Simulation summary

1. cubic Y2O3 (space group Ia-3), Zn on Y's site, charge +1, spin 1, on the Y site with 6 O at a mean 2.28 Å, about C2 symmetry, nucleus: O with 1 Zn at 2.00 Å and 3 Y at 2.29 to 2.33 Å, 3.02 Å from the atom with the most spin, mean of 2 alike: DD-PBE0 on HSE06 geometries (remark: a lower, rearranged state exists) ¹⁷O isotropic hyperfine coupling constant -1.49 MHz, ¹⁷O anisotropic HFCC A_aniso (A∥ = A_iso + 2A_aniso) -2.24 MHz, electric quadrupole interaction constant eQV_zz/h of O-17 -2.75 MHz, Voronoi spin population of the atom 0.025 electrons
2. alpha-quartz germanium(IV) oxide, Al_Ge-F_O, charge +1, spin 1/2, about C1 symmetry, nucleus: O with 1 Al at 1.69 Å and 1 Ge at 1.73 Å, 2.76 Å from the atom with the most spin: HSE06 hybrid DFT (remark: HSE06, which gave the structure, may spread the hole too far) ¹⁷O isotropic hyperfine coupling constant -10.3 MHz, ¹⁷O anisotropic HFCC A_aniso (A∥ = A_iso + 2A_aniso) -14.9 MHz, electric quadrupole interaction constant eQV_zz/h of O-17 -5.37 MHz, η_Q 0.12, Voronoi spin population of the atom 0.087 electrons, net s-electron spin within the atom's projector augmented-wave sphere 0.002 electrons
3. monoclinic ZrO2 (space group P21/c), Sc on Zr's site, charge +1, spin 1, about C1 symmetry, nucleus: O with 3 Zr at 2.06 to 2.14 Å, 2.73 Å from the atom with the most spin: HSE06 hybrid DFT (remark: a lower, rearranged state exists) ¹⁷O isotropic hyperfine coupling constant -2.22 MHz, ¹⁷O anisotropic HFCC A_aniso (A∥ = A_iso + 2A_aniso) -3.29 MHz, electric quadrupole interaction constant eQV_zz/h of O-17 0.73 MHz, η_Q 0.78, Voronoi spin population of the atom 0.035 electrons, net s-electron spin within the atom's projector augmented-wave sphere 0.001 electrons
4. alpha-quartz silicon(IV) oxide (space group P3_221, trigonal), point defect Te_O, charge +1, spin 1/2, about C1 symmetry, nucleus: O with 2 Si at 1.62 to 1.63 Å, 3.13 Å from the atom with the most spin: DD-PBE0 on HSE06 geometries ¹⁷O isotropic hyperfine coupling constant -5.67 MHz, ¹⁷O anisotropic HFCC A_aniso (A∥ = A_iso + 2A_aniso) -2.83 MHz, electric quadrupole interaction constant eQV_zz/h of O-17 -5.69 MHz, Voronoi spin population of the atom 0.022 electrons
5. α-Al2O3 (space group R-3c), Mg on Al's site next to Mg on Al's site, charge -1, spin 1/2, about C1 symmetry, nucleus: O with 3 Al at 1.84 to 1.92 Å and 1 Mg at 2.13 Å, 2.55 Å from the atom with the most spin: PBEsol on HSE06 geometries ¹⁷O isotropic hyperfine coupling constant -4.43 MHz, ¹⁷O anisotropic HFCC A_aniso (A∥ = A_iso + 2A_aniso) -10.0 MHz, electric quadrupole interaction constant eQV_zz/h of O-17 3.21 MHz, Voronoi spin population of the atom 0.060 electrons
6. monoclinic HfO2 (space group P21/c), Os on Hf's site, charge -3, spin 1/2, about C1 symmetry, nucleus: O with 2 Hf at 2.02 to 2.13 Å and 1 Os at 2.09 Å, 2.09 Å from the atom with the most spin: PBEsol on HSE06 geometries (remark: this charge is never the stable one) ¹⁷O isotropic hyperfine coupling constant 1.87 MHz, ¹⁷O anisotropic HFCC A_aniso (A∥ = A_iso + 2A_aniso) -1.62 MHz, electric quadrupole interaction constant eQV_zz/h of O-17 -2.64 MHz, Voronoi spin population of the atom 0.015 electrons
7. hafnium zirconate (HfZrO4) (space group Pc, monoclinic), Ga_Hf-La_Zr, polar orthorhombic phase, Hf and Zr in alternate (001) planes, charge -1, spin 1/2, about C1 symmetry, nucleus: O with 2 Zr at 2.04 to 2.17 Å and 1 Hf at 2.13 Å, 2.58 Å from the atom with the most spin: DD-PBE0 on HSE06 geometries (remark: this charge is never the stable one) ¹⁷O isotropic hyperfine coupling constant -7.24 MHz, ¹⁷O anisotropic HFCC A_aniso (A∥ = A_iso + 2A_aniso) -7.12 MHz, electric quadrupole interaction constant eQV_zz/h of O-17 1.20 MHz, Voronoi spin population of the atom 0.041 electrons
8. HfSiO4 (space group I41/amd), Ti on Hf's site next to a vacancy of O, charge -2, spin 1, about Cs symmetry, nucleus: O with 1 Si at 1.58 Å and 1 Hf at 1.99 Å, 2.89 Å from the atom with the most spin: DD-PBE0 on HSE06 geometries ¹⁷O isotropic hyperfine coupling constant -4.12 MHz, ¹⁷O anisotropic HFCC A_aniso (A∥ = A_iso + 2A_aniso) -0.87 MHz, electric quadrupole interaction constant eQV_zz/h of O-17 -3.69 MHz, Voronoi spin population of the atom 0.013 electrons
9. bixbyite diindium trioxide, point defect Pd_In, charge 0, spin 1/2, on the In site with 6 O at a mean 2.18 Å, about Ci symmetry, nucleus: O with 1 Pd at 2.06 Å and 3 In at 2.17 to 2.24 Å, 2.06 Å from the atom with the most spin, mean of 2 alike: PBEsol on HSE06 geometries ¹⁷O isotropic hyperfine coupling constant -14.5 MHz, ¹⁷O anisotropic HFCC A_aniso (A∥ = A_iso + 2A_aniso) -3.52 MHz, electric quadrupole interaction constant eQV_zz/h of O-17 -4.18 MHz, Voronoi spin population of the atom 0.020 electrons
10. monoclinic gallium sesquioxide, point defect Li_Ga, charge -1, spin 1/2, on the Ga site with 4 O at a mean 1.84 Å, about Cs symmetry, nucleus: O with 2 Ga at 1.78 to 1.84 Å and 1 Li at 1.83 Å, 2.94 Å from the atom with the most spin, mean of 2 alike: r²SCAN on HSE06 geometries (remark: in a test radical the isotropic part was over 25% off the all-electron value) ¹⁷O isotropic hyperfine coupling constant -7.09 MHz, ¹⁷O anisotropic HFCC A_aniso (A∥ = A_iso + 2A_aniso) -8.22 MHz
11. tetragonal strontium titanium trioxide, point defect Pt_Ti, charge -1, spin 1/2, about C1 symmetry, nucleus: O with 1 Ti at 1.81 Å, 1 Pt at 2.17 Å and 3 Sr at 2.53 to 2.91 Å, 2.17 Å from the atom with the most spin: DD-PBE0 on HSE06 geometries (remark: some of the distortion may be the host's own) ¹⁷O isotropic hyperfine coupling constant -129 MHz, ¹⁷O anisotropic HFCC A_aniso (A∥ = A_iso + 2A_aniso) -16.6 MHz, electric quadrupole interaction constant eQV_zz/h of O-17 -3.29 MHz, Voronoi spin population of the atom 0.112 electrons
12. magnesium monoxide (MgO), Na_Mg-H_i, charge -1, spin 1/2, about C3v symmetry, nucleus: O with 1 H at 2.00 Å and 6 Mg at 2.05 to 2.19 Å, 2.0 Å from the atom with the most spin: HSE06 hybrid DFT (remark: this charge is never the stable one) ¹⁷O isotropic hyperfine coupling constant -74.5 MHz, ¹⁷O anisotropic HFCC A_aniso (A∥ = A_iso + 2A_aniso) -16.4 MHz, electric quadrupole interaction constant eQV_zz/h of O-17 -0.04 MHz, Voronoi spin population of the atom 0.096 electrons, net s-electron spin within the atom's projector augmented-wave sphere 0.009 electrons, net p-electron spin within the atom's projector augmented-wave sphere 0.080 electrons
13. hexagonal lanthanum sesquioxide, Zr_La-V_O, charge +2, spin 1/2, on the O site with 4 La at a mean 2.39 Å, about C3v symmetry, nucleus: O with 6 La at 2.59 to 2.82 Å, 2.59 Å from the atom with the most spin, mean of 3 alike: DD-PBE0 on HSE06 geometries ¹⁷O isotropic hyperfine coupling constant -6.15 MHz, ¹⁷O anisotropic HFCC A_aniso (A∥ = A_iso + 2A_aniso) -0.83 MHz, electric quadrupole interaction constant eQV_zz/h of O-17 0.58 MHz, Voronoi spin population of the atom 0.008 electrons
14. rutile titanium(IV) oxide, point defect Tc_Ti, charge +1, spin 1, about C2 symmetry, nucleus: O with 2 Ti at 1.95 to 1.96 Å and 1 Tc at 1.99 Å, 1.99 Å from the atom with the most spin, mean of 2 alike: PBEsol on HSE06 geometries ¹⁷O isotropic hyperfine coupling constant 0.42 MHz, ¹⁷O anisotropic HFCC A_aniso (A∥ = A_iso + 2A_aniso) 3.46 MHz, Voronoi spin population of the atom 0.095 electrons
15. carbon (C) (space group Fd-3m, cubic), Mg_C-O_C, charge +1, spin 3/2, about Cs symmetry, nucleus: O with 2 C at 1.42 Å and 1 Mg at 1.72 Å, part of the defect, 2.09 Å from the atom with the most spin: DD-PBE0 on HSE06 geometries (remark: the ground state is unsure) ¹⁷O isotropic hyperfine coupling constant -56.5 MHz, ¹⁷O anisotropic HFCC A_aniso (A∥ = A_iso + 2A_aniso) -5.17 MHz, electric quadrupole interaction constant eQV_zz/h of O-17 -12.3 MHz, Voronoi spin population of the atom 0.102 electrons
16. zinc monoxide (ZnO), Ag_Zn-V_Zn, charge -2, spin 1/2, about Cs symmetry, nucleus: O with 3 Zn at 1.89 Å, 3.33 Å from the atom with the most spin, mean of 2 alike: r²SCAN on HSE06 geometries (remark: in a test radical the isotropic part was over 25% off the all-electron value) ¹⁷O isotropic hyperfine coupling constant -5.74 MHz, ¹⁷O anisotropic HFCC A_aniso (A∥ = A_iso + 2A_aniso) -1.90 MHz
17. tetragonal rutile tin(IV) oxide, point defect Os_Sn, charge +1, spin 3/2, about D2h symmetry, nucleus: O with 3 Sn at 2.05 to 2.07 Å, 4.24 Å from the atom with the most spin, mean of 8 alike: r²SCAN on HSE06 geometries (remark: in a test radical the isotropic part was over 25% off the all-electron value) ¹⁷O isotropic hyperfine coupling constant -0.73 MHz, ¹⁷O anisotropic HFCC A_aniso (A∥ = A_iso + 2A_aniso) -0.30 MHz
18. ZrSiO4 (space group I41/amd), Al on Si's site next to F on O's site, charge -1, spin 1/2, about Cs symmetry, nucleus: O with 1 Si at 1.61 Å and 2 Zr at 2.16 to 2.19 Å, 2.16 Å from the atom with the most spin: DD-PBE0 on HSE06 geometries ¹⁷O isotropic hyperfine coupling constant 6.45 MHz, ¹⁷O anisotropic HFCC A_aniso (A∥ = A_iso + 2A_aniso) -2.27 MHz, Voronoi spin population of the atom 0.045 electrons
19. h-boron nitride (space group P6_3/mmc, hexagonal), O_N-V_B, at the measured lattice, charge 0, spin 1, about C2v symmetry, nucleus: O with 2 B at 1.38 Å, part of the defect, 2.76 Å from the atom with the most spin: DD-PBE0 on HSE06 geometries ¹⁷O isotropic hyperfine coupling constant -18.4 MHz, ¹⁷O anisotropic HFCC A_aniso (A∥ = A_iso + 2A_aniso) -3.28 MHz, electric quadrupole interaction constant eQV_zz/h of O-17 -5.20 MHz, Voronoi spin population of the atom 0.041 electrons